Computed values

AsGaInP(11-20) surface (space group P3m1), 4.1 Å film by GGA-PBE -> EA 3.68 eV
Cs2S3(100) surface (space group Cmc2_1), 3.9 Å film by vdW-DF-C09 -> EA 2.15 eV
Ca3O4Sr(11-20) surface (space group R-3m), 6.9 Å film by GGA-PBE -> EA 1.16 eV
hexagonal InGaO3 (space group P63/mmc), (10-10) surface, 5.8 Å film by PBEsol+D3(BJ) -> EA 5.11 eV
Ga2AsSb (space group P3m1), (11-20) surface, 4.2 Å film by GGA-PBE -> EA 3.72 eV
hexagonal O3Y2(11-20) surface (space group P-3m1), 3.7 Å film by GGA-PBEsol -> EA 1.83 eV; vs measured: O3Y2 (Ia-3): electron affinity 1.84 eV
ferroelectric LiO3Ta(11-20) surface, 7.7 Å film by r2SCAN+D3(BJ) -> EA 3.76 eV
Bi3SbSe3Te3, neutral Se vacancy (next to 3 Bi) in a sheet, 20-atom cell by revPBE -> EA 4.37 eV
Cl3Y (space group C2/m), two-dimensional crystal, 2 layers by HSE06@PBE -> EA 2.83 eV
β-HfIN, two-dimensional crystal, 3 layers by GGA-PBE -> EA 3.90 eV
HfS4Ti (space group P2/m), two-dimensional crystal, 3 layers by PBE+D3(BJ) -> EA 5.74 eV
AgInTe2(100) surface (space group P-42_1m), 7.3 Å film by GGA-PBE -> EA 4.31 eV
rock salt IK(001) surface, 14.0 Å film by GGA-PBE -> EA 1.83 eV; vs measured: IK (Fm-3m): electron affinity 1.1 eV
LaLiO4Ti(100) surface (space group P4/nmm), 3.8 Å film by HSE06+D3(BJ)-ATM -> EA 1.82 eV
rhombohedral AlF3(10-10) surface, 4.3 Å film by GGA-PBEsol -> EA 3.50 eV
GeP2Si (space group Cm), two-dimensional crystal, 3 layers by PBE+D3(BJ) (remark: doubtful) -> EA 4.38 eV
N2SiZn(11-20) surface (space group R3m), 9.3 Å film by HSE06@PBE -> EA 3.92 eV
S2SeZn3(010) surface (space group Imm2), 11.6 Å film by GGA-PBEsol -> EA 3.80 eV
zinc blende OZn(110) surface, 9.7 Å film by HSE06@PBE -> EA 4.72 eV; vs measured: OZn (wurtzite, P63mc): electron affinity 4.35 eV
GaAlO3, (100) film, about 12 Å thick (on the ordered crystal's own axes) by r²SCAN -> EA 3.54 eV
rock salt MgO(001) surface, 8.4 Å film by r²SCAN -> EA 1.20 eV; vs measured: MgO (Fm-3m): electron affinity 1.2 eV
PtSSe, two-dimensional crystal by GGA-PBEsol (remark: doubtful) -> EA 4.79 eV
HfZrO4 (space group Pc), (010) surface, 15.0 Å film by HSE06@PBE -> EA 2.84 eV
Bi2SeTe2 (space group R-3m), two-dimensional crystal, 2 layers by HSE06@PBE -> EA 4.44 eV